First-principles data

r²SCAN gives N substituting for Te (12-fold site) in Pd20Te7 (space group R-3) (1 in 7) a ⟨d⟩ from the doped site to its 12 NNs of 3.026 Å and a volume change per atom of -0.180 %.
GGA-PBEsol gives Ag2AlBO4 (space group I-4) a bulk elastic modulus of 159 GPa.
HSE predicts that the cubic barium fluoride(110) surface (space group Fm-3m) (8.7 Å thick film) has an E_vac − E_VBM of 7.89 eV.
r2SCAN+rVV10+SOC gives Fe substituting for Pd in A15 V3Pd (space group Pm-3n) (25% Fe) a DOS within ~0.4 eV of E_F of 1.053 states/eV per atom.
LDA predicts that Sn3GeS4Se4 (space group P222) has a hole effective mass (harmonic mean over directions) of 3.836 m_e and an energy of mixing ΔE_mix (reference states: SnSSe and GeSSe, both in space group Pccm) of 6.931 meV atom⁻¹.
HSE gives MgHg4STeSe3 (space group Pm) (remark: doubtful: it includes the strain energy of another functional's geometry) an energy of mixing ΔE_mix (reference states: MgHg4SSe4 and MgHg4STe4, both in space group R3m) of 10.79 meV atom⁻¹.
optB88-vdW predicts that TaMoS2Se2 (space group Pmc2_1) has a DOS within ~0.4 eV of E_F of 0.522 states/eV per atom.
r²SCAN predicts that neutral antisite ruthenium on the iron sublattice (site 1 of 3) in Sr4RuFe3O12 (space group P4/mmm) (40-atom supercell) (remark: doubtful) has a DOS within ~0.4 eV of E_F of 0.175 states/eV per atom and a net magnetic moment of the simulation cell (spin only) of 31.33 Bohr magnetons.
GGA-PBEsol gives the Co4Pt3(100) surface (space group I4/mmm) (6.6 Å thick film) a total magnetic moment per atom of 1.20 Bohr magnetons per atom.
r²SCAN gives a neutral Hg interstitial in Rb5Hg19 (space group I4/m) (24-atom cell, Rb-rich) a formation energy E_f of 0.87 eV.
r²SCAN gives the TaAl(10-10) surface (space group P6_3/mmc) (12.6 Å thick film) a mean nearest-neighbour (NN) spacing of 2.811 Å, a film thickness (nucleus to nucleus) of 11.40 Å and a shortest interatomic distance d_min of 2.781 Å.
r²SCAN gives Al2CoCu2 (space group Fmmm) a total magnetic moment per atom of 0.13 Bohr magnetons per atom.
r2SCAN+D3(BJ) predicts that a sheet of γ-H4NBr (2-layer-thick film) has a hole effective mass (harmonic mean over directions) of 8.190 m_e.
r²SCAN gives tin at the antimony position in CsRbCd2Sb2 (space group P-3m1) (on 1 of 8 sublattice sites) (remark: doubtful: the moment doesn't fit the electron count, so bands are partly filled on this k-mesh) a net magnetic moment of the simulation cell (spin only) of 0.556 Bohr magnetons and a maximum local spin moment of 0.153 Bohr magnetons.
GGA-PBEsol gives sulfur at the bromine position in a sheet of RhTeBr (on 1 of 12 sublattice sites) a substitutional energy of 0.92 eV.
GGA-PBEsol gives the Pd7InSb2(100) surface (space group I4/mmm) (4.0 Å thick film) an E_surf of 1.31 J m⁻².
PET-OMat-S (machine-learned potential) predicts that antimony at the phosphorus position in U2PN2 (space group P-3m1) (on 1 of 6 sublattice sites) has a substitutional energy of 1.96 eV.
GGA-PBEsol predicts that gold at the yttrium position in rocksalt yttrium nitride (on 1 of 16 sublattice sites) has an a-axis lattice constant of 4.841 Å, a ⟨d⟩ from the doped site to its 6 NNs of 2.522 Å and a volume change per atom of -0.956 %.
GGA-PBEsol gives the Sc3P2(010) surface (space group Pnma) (7.5 Å thick film) a calculated band gap E_g of 0.00 eV.
HSE predicts that Pb4Cd3Te3Se4 (space group Cm) has a calculated band gap E_g of 0.65 eV.
HSE gives Ga substituting for Zn in Mg2HgZnTe4 (space group P-4m2) (1 in 4) (remark: doubtful) a calculated maximum gap around the Fermi energy of 1.097 eV, a net magnetic moment of the simulation cell (spin only) of 0.500 Bohr magnetons and a maximum local spin moment of 0.136 Bohr magnetons.
r2SCAN+SOC gives platinum at the silver position in Sc2AgAl2 (space group P4/mbm) (on 1 of 6 sublattice sites) a DOS within ~0.4 eV of E_F of 0.655 states/eV per atom.
r2SCAN+D3(BJ) predicts that hafnium at the titanium position in titanium trisulfide (TiS3) (space group P2_1/m) (on 1 of 8 sublattice sites) has an a-axis lattice constant of 4.992 Å, a lattice parameter b of 3.423 Å, a unit-cell edge length c of 8.795 Å, a ⟨d⟩ from the doped site to its 8 NNs of 2.590 Å and a volume change per atom of 1.425 %.
LDA gives Cs4ZnCdSb2H2 (space group Pm) (remark: doubtful) a hole effective mass (harmonic mean over directions) of 0.393 m_e.
LDA predicts that the NpPd2Ge2(100) surface (space group I4/mmm) (4.1 Å thick film) has a total magnetic moment per atom of 0.83 Bohr magnetons per atom.
HSE gives the Al6PAs5(100) surface (space group C2) (12.0 Å thick film) a calculated band gap E_g of 1.70 eV.
PET-OMat-S (machine-learned potential) predicts that MnFeGe (space group Pnma) has a V/N of 13.3 Å³/atom.
optB86b-vdW predicts that MgRhCuSn (space group F-43m) has a DOS within ~0.4 eV of E_F of 0.419 states/eV per atom.
GGA-PBEsol predicts that CaAg2ZnF8 (space group C2/m) has a V/N of 14.3 Å³/atom.
GGA-PBEsol gives niobium at the hafnium position (4-fold site) in HfZrS3Te (space group P2/m) (on 1 of 4 sublattice sites) (remark: doubtful) a net magnetic moment of the simulation cell (spin only) of 0.190 Bohr magnetons and a maximum local spin moment of 0.165 Bohr magnetons.
LDA predicts that Zr3NbS8 (space group R-3m) has a DOS within ~0.4 eV of E_F of 0.336 states/eV per atom.
Experimentally, CuAlSe2 (I-42d) has a bulk modulus of 84 GPa (chalcopyrite). GGA-PBEsol gives chalcopyrite copper aluminum diselenide a bulk elastic modulus of 73 GPa.